DFT results

Within PW6B95-D3(BJ)//ωB97X-D3(BJ), the addition reaction WOF4 + H2 → WH(OH)F4 in the gas phase (remark: not checked against measurements) is found to have a ΔHr(T = 298 K) of 105.9 kJ/mol.

Within CCSD(T)//ωB97M-V, the gas-phase reaction RuCpEt(CO)2 + NH3 → RuEt(NH2)(CO)2 + CpH (remark: not checked against measurements; the saddle lies below the separated products; the barrier from the reactants' complex may be much higher) is found to have a single-step enthalpy barrier at 298 K from separated reactants of 171.3 kJ/mol.

Within r²SCAN, the Au interstitial in diamond cubic Si (net spin 1 μB at charge 0 and 0 μB at charge -1, in a metastable form at charge 0) (remark: one charge is never the lowest (negative U)) is found to have a total mass-weighted distortion ΔQ (0/-1) of 36.28 amu^½ Å and a largest shift in atomic position between the relaxed 0 and -1 charge states of 2.44 Å.

Within HSE06 ΔSCF on r2SCAN geometries, an O atom (of a hydroxyl; neighbours Ga at 1.81 Å (which has 4 O), In at 2.09 Å (5 O); H at 1.025 Å; 1.02 Å from the defect) at an O vacancy holding two H (charge +2; as one H on metal and a hydroxyl; the missing O was bonded to 1 Ga and 3 Zn; nearest metals Zn at 1.8 Å, Zn at 1.9 Å, Zn at 2.1 Å, Ga at 2.4 Å and In at 3.4 Å) in amorphous In-Ga-Zn oxide (In:Ga:Zn = 1:2:1) (remark: a learned potential made the glass; without the cell's charged background, about 0.2 eV higher per unit of positive charge) is found to have a ΔBE(O 1s) relative to the O mean in the defect-free film of 1.22 eV.